Simulation summary

The Hf–C complex (Hf_Ga–C_O) in monoclinic gallium sesquioxide (charge -1, on the Ga site with 6 O at 1.94 to 2.08 Å and the O site with 4 Ga at 1.87 to 2.08 Å, atom: Hf with 5 O at 2.00 to 2.25 Å and 1 C at 2.10 Å, part of the defect) was studied in r2SCAN ΔSCF (remark: such values missed their lab check, which had only other elements; the frozen core may make Hf's shifts 10 to 20% too large), where its Hf 4f BE shift referenced to the hafnium-on-gallium defect with charge +1 equals -1.89 eV, its initial-state contribution to the Hf 4f core-level shift relative to substitutional Hf on the Ga site in charge state +1 equals -1.63 eV and its final-state relaxation contribution to the Hf 4f BE shift (reference: Hf on the Ga sublattice at charge +1) equals -0.26 eV.

An ordered monolayer of the sulfonic acid C10H5F17O3S (R-SO3H → RSO3* + H*, R = 1H,1H,2H,2H-perfluorodecyl, H* on a surface anion) on pristine (0001) surface of hexagonal La₂O₃ (2.99 molecules per nm², 2 per cell) was studied in rev-vdW-DF2 (remark: not checked against measurements; includes a rearrangement of the surface), where its energy of reaction per attached molecule starting from the unfunctionalised substrate and the gas (negative if downhill) equals -3.21 eV and its grafting energy per unit area from the vapour onto the ungrafted surface (negative = favourable) equals -9.6 eV/nm².

Within r2SCAN+rVV10, one Cd atom on free-standing monolayer 1H-WS2 with two neighbouring S vacancies in the upper face (where it lands from above) (remark: this method missed its lab check) is found to have a z coordinate relative to the sheet's mid-plane of 2.45 Å.

Within harmonic transition-state theory on RPBE//rev-vdW-DF2, the reaction Pt(CH3)3(Cp)* → Pt(CH3)2(Cp)* + CH3* on Pt(111) (remark: the reactant is unbound in this method, so this means little) is found to have a log10 k_fwd (s⁻¹) at 200 °C of -0.2, a log10 k_fwd (s⁻¹) at 300 °C of 2.5 and a log10 k_fwd (s⁻¹) at 400 °C of 4.4.

a bilayer of GaSe-type Ga2SSe (Se-Ga-Ga-S from the bottom) on PtSe2 in AbC AbbA stacking (sites lettered from the bottom, anions in capitals, strained to a common lattice) was studied in DFT (LDA) (remark: not checked against measurements), where its valence band edge E_v relative to the vacuum above the top surface equals -5.505 eV and its energy of the conduction band bottom with the top-side vacuum level set to zero equals -4.409 eV.

Vacancy-mediated migration of La in orthorhombic titanium monosilicide (TiSi) (Pnma) (on Si's site, paired with a vacancy of Si, axes b < c < a, rich limits set by the pure elements or spontaneous vacancies, ignoring other compounds) was studied in PBEsol on r2SCAN geometries (remark: the same calculation in r2SCAN missed its lab check; diffusion in real samples may be far faster), where its E_a for diffusion, equilibrium c_v, Ti-rich equals 2.20 eV and its E_a for diffusion, equilibrium c_v, Si-rich equals 3.91 eV.

Within rev-vdW-DF2//r2SCAN+rVV10, the reaction Co* + Hhfac(g) → Co(hfac)(g) + 0.5 H2(g) at the added Co atom (originally bonded to 3 Co) on Co(0001) with an adatom (1.31 nm² cell) (remark: not checked against measurements) is found to have an overall energy of reaction per atom etched of 1.79 eV.

Within HSE06 on r2SCAN geometries, an O atom (bonded to 2 Ga and 1 Zn; 2.68 Å from the defect) at an O vacancy (charge 0; the missing O was bonded to 3 Ga; nearest metals Ga at 1.6 Å, Ga at 1.7 Å, Zn at 3.4 Å, Zn at 3.4 Å and Ga at 3.5 Å) in amorphous Ga-Zn oxide (Ga:Zn = 2:1) (remark: such values missed their lab check; a learned potential made the glass; includes a lasting rearrangement of the glass) is found to have a ¹⁷O quadrupole coupling C_Q (eQV_zz/h) of 5.31 MHz.

Within RPBE, H diffusion along the Σ3 (110) twist grain boundary in bcc Mo (remark: the same calculation in r2SCAN missed its lab check) is found to have an activation enthalpy of diffusion in the [1-12] direction, including any defect formation enthalpy of 0.41 eV, an activation enthalpy of diffusion in the [1-1-1] direction, including any defect formation enthalpy of 0.42 eV, an activation energy in the easiest direction minus the bulk value of 0.25 eV and an activation energy in the easiest direction minus the bulk value, plus the segregation energy of -0.27 eV.

An In atom (bonded to 6 O at 2.14 to 2.44 Å) in amorphous phase of In-Ga-Zn-O with 1:4:1 cation stoichiometry (defect-free, quenched sample 3) was studied in HSE06 on r2SCAN geometries (remark: such values missed their lab check, which had only other elements; a learned potential made the glass), where its ¹¹⁵In NQCC (C_Q) equals 166 MHz.

Within HSE06 on r2SCAN+rVV10 geometries, few-layer WS₂ (N = 6) with AbA BcB CaC BcB CaC BcB stacking (sites lettered from the bottom, anions in capitals) (remark: not checked against measurements) is found to have a computed energy gap of 1.6 eV.

Within rev-vdW-DF2, the band of the symmetric Ir-N stretch of N bonded to two C and two Ir (mixed with the motion of the slab's own bonds; one mode per cell) at the reacting site before the step NMe2* + H* → HNMe2 (earlier: HNMe2 dissociates at a bond to H) on bare Ir(111) surface (1.0 nm² cell) is found to have a mean bond distance of the stretching bonds of 2.137 Å.

Within CCSD(T)//ωB97X-D3(BJ), the gas-phase protolysis WF6 + PH3 → W(PH2)F5 + HF (remark: the same calculation in ωB97M-V missed its lab check on transition metals' reaction enthalpies) is found to have a H(products) − H(reactants) at 298 K of 132.6 kJ/mol.

Pt in place of one Si atom 5.4 Å below the Si-terminated C49-TiSi2(021) surface (axes a < c < b) was studied in RPBE on rescaled rev-vdW-DF2 geometries (remark: the same calculation in rev-vdW-DF2 missed its lab check on pure metals; the real surface would probably be partly covered by its own adatoms), where its E_sub (Pt replacing Si, solid Pt and Si as references) equals 0.28 eV.

gaseous tBuNH2 (name: tert-butylamine) was studied in G0W0@ωB97X-D3(BJ)//ωB97X-D3(BJ), where its binding energy of occupied level 7, counted from the highest, with levels of like energy grouped equals 14.0 eV, its binding energy of occupied level 8, counted from the highest, with levels of like energy grouped equals 14.7 eV, its binding energy of occupied level 9, counted from the highest, with levels of like energy grouped equals 15.3 eV, its binding energy of occupied level 10, counted from the highest, with levels of like energy grouped equals 15.9 eV, its binding energy of occupied level 11, counted from the highest, with levels of like energy grouped equals 16.7 eV and its binding energy of occupied level 12, counted from the highest, with levels of like energy grouped equals 18.5 eV.

Within DFT-r2SCAN, the Ti–Sc complex (Ti_Hf–Sc_Hf) in monoclinic hafnium(IV) oxide (charge -1, atom: O with 1 Ti at 1.83 Å, 1 Sc at 2.15 Å and 1 Hf at 2.16 Å, 1.8 Å from the defect) is found to have an O Bader charge q (ground state) of -1.20 e and a Bader charge difference Δq of O (defective minus pristine crystal) of 0.09 e.